Calculated properties

orthorhombic ordered AlP0.625Sb0.375 (Amm2), sulfur incorporated on the phosphorus sublattice (site 1 of 4), sublattice concentration 1/20 by HSE06 -> calculated gap between filled and empty levels 0.000 eV
β-tungsten disilicide, arsenic incorporated on the silicon sublattice, x_As = 16.7% by MS2 -> calculated gap between filled and empty levels 0.000 eV
hexagonal Ga3N2As (P63mc), manganese incorporated on the gallium sublattice (next to 4 N), sublattice concentration 1/24 by LDA (remark: doubtful: the moment doesn't fit the electron count, so bands are partly filled on this k-mesh) -> calculated gap between filled and empty levels 0.000 eV
monoclinic Ca4Y7PbO16 (Cm), dopants close together by PBEsol -> calculated gap between filled and empty levels 1.451 eV
KCl3 (P-1), Te substituting for Cl (4-fold site), 1 in 24 by DD-r2SCANH -> calculated gap between filled and empty levels 3.211 eV, net spin moment of the cell 1 μB, largest spin moment on one atom 0.615 μB
K5AuO2Te (P4/mmm), Pb substituting for Au, 1 in 4 by HSE06 -> calculated gap between filled and empty levels 1.071 eV, net spin moment of the cell 1 μB, largest spin moment on one atom 0.064 μB
trigonal ordered MoS0.25Se1.5Te0.25 (P3m1), neutral tellurium self-interstitial, 48-atom supercell by HSE06+D3(BJ) (remark: doubtful: the cells may differ in a second way, such as a distortion that only some of them made, so their differences needn't come from the stated change) -> calculated gap between filled and empty levels 0.168 eV
Hg3ZnS4 (P-43m) by LDA -> calculated gap between filled and empty levels 0.000 eV